DFT results

Within GGA-PBEsol, Ga replacing Sn (Ga_Sn) (4-fold site) in La2Cu4AlSn3 (C222) (1 out of 9) is found to have a DOS within ~0.4 eV of EF of 0.415 states/eV per atom.
UIrSi3 (I4mm) was studied in r²SCAN, where its DOS within ~0.4 eV of EF equals 0.612 states/eV per atom, its spin polarization near the Fermi level equals 53.96 % and its largest atomic spin magnetic moment equals 2.475 μB.
NbPd12Sn3 (P4/mmm) was studied in optB86b-vdW, where its DOS within ~0.4 eV of EF equals 0.393 states/eV per atom.
Within HSE, a neutral Ga antisite on the Mg site (Ga_Mg) (next to 2 Ga and 10 Mg) in Mg14GaSn (P-6m2) (supercell size: 32 atoms) is found to have a DOS within ~0.4 eV of EF of 0.366 states/eV per atom.
Within BEEF-vdW, La substituting for Ta in 1T-TaS2 (P-3m1) (1 in 9) is found to have a DOS within ~0.4 eV of EF of 0.487 states/eV per atom.
Si4CGe3 (P3m1) was studied in GGA-PBEsol, where its DOS within ~0.4 eV of EF equals 0.132 states/eV per atom.
IrCo3Ni (Cm) was studied in HSEsol, where its DOS within ~0.4 eV of EF equals 0.293 states/eV per atom, its spin polarization near the Fermi level equals -18.42 % and its largest atomic spin magnetic moment equals 2.240 μB.
Ru9Ir7 (P3m1) was studied in LDA, where its DOS within ~0.4 eV of EF equals 0.926 states/eV per atom.
Within vdW-DF2, Ru2Al3 (I4/mmm) is found to have a DOS within ~0.4 eV of EF of 0.320 states/eV per atom.
Sr4BiP2 (I-42d) was studied in HISS, where its DOS within ~0.4 eV of EF equals 0.601 states/eV per atom.
Within MVS, Zr substituting for La (8-fold site) in SrMg4La5 (P4/mmm) (1 in 20) is found to have a DOS within ~0.4 eV of EF of 1.005 states/eV per atom.
Within GGA-PBEsol, YScPt4Al2 (P-6m2) is found to have a DOS within ~0.4 eV of EF of 0.497 states/eV per atom.
Within LDA, Ti4Ni3 (R-3) is found to have a DOS within ~0.4 eV of EF of 1.313 states/eV per atom.
Ti2CuAl (P3m1) was studied in r2SCAN+D3(BJ)-ATM, where its DOS within ~0.4 eV of EF equals 0.859 states/eV per atom.
Ir4MgZnAl2 (I4/mmm) was studied in HSE, where its DOS within ~0.4 eV of EF equals 0.205 states/eV per atom.
Sc2Mn2SiGe (Pmn21) was studied in HSE (remark: not the ground state), where its DOS within ~0.4 eV of EF equals 0.381 states/eV per atom, its spin polarization near the Fermi level equals -60.82 %, its largest atomic spin magnetic moment equals 4.172 μB and its energy of mixing ΔE_mix (reference states: ScMnSi and ScMnGe, both in space group Pnma) equals -0.402 meV per atom.